Pnma NiSi(111) on a P6_3/mmc Zr2N2S(0001) substrate was studied in r2SCAN+rVV10 with HSE06 band edges (remark: this method failed a lab check: a barrier's change between two metals on one substrate), where its Φ_Bn equals -0.02 eV and its Φ_Bp equals 1.45 eV.
amorphous Si0.6La0.4O1.8 on monolayer WSe2 was studied in r2SCAN with hybrid band edges (remark: a learned potential made the glass; this method failed its lab check), where its ΔE_c (insulator minus the semiconductor) equals 2.546 eV and its ΔE_v (barrier for holes from the semiconductor into the insulator) equals 3.045 eV.
Within r2SCAN+rVV10 with HSE06 band edges, GeO2(0001) (quartz type) with an Os(0001) overlayer is found to have a Φ_Bn of 0.84 eV.
Within r2SCAN with HSE06 band edges, a PdCu3/AlN(10-10) Schottky contact (remark: this method failed its lab check) is found to have a Φ_Bn of 3.26 eV and a Φ_Bp of 2.34 eV.